DFT results

GGA-PBEsol run on Ag8Zn2Ga in C2/m, monoclinic finished: formation energy = -0.04 eV/atom
PET-OMAD-S (machine-learned potential) run on HfZr4N in P-1, triclinic finished: formation energy = -0.69 eV/atom
r2SCAN meta-GGA run on BaAuGe in P213, cubic, As-for-Ge substitution, 1 of 8 replaced finished: lattice constant a = 6.944 Å, mean distance from the doped site to its 3 nearest neighbours = 2.598 Å, change in volume per atom = 0.175 %
r2SCAN meta-GGA run on Zn2SiO4 in I-42d, Cd substituting for Si, 1 in 4 finished: lattice constant a = 7.038 Å, lattice constant c = 6.789 Å, mean distance from the doped site to its 4 nearest neighbours = 2.125 Å, change in volume per atom = 5.671 %
rev-vdW-DF2 run on CsCu4S3 in P4/mmm, tetragonal, neutral Cs vacancy defect, relative to the pure elements, supercell of 32 atoms (remark: doubtful: it includes the strain energy of another functional's geometry) finished: formation energy = 2.56 eV
r2SCAN+SOC run on Hf5Ga2Sb in Fmmm, neutral Hf interstitial, 32-atom cell, from the pure elements (remark: doubtful: it includes the strain energy of another functional's geometry) finished: formation energy = 4.02 eV
HISS run on HfTaSe2Te2 in C2/m, sheet, 1 layer (remark: doubtful) finished: work function = 4.85 eV
r2SCAN+D3(BJ) run on calcium diiodide in R-3m, rhombohedral, S-for-I substitution, 1 of 24 replaced finished: net spin moment of the cell = 1 μB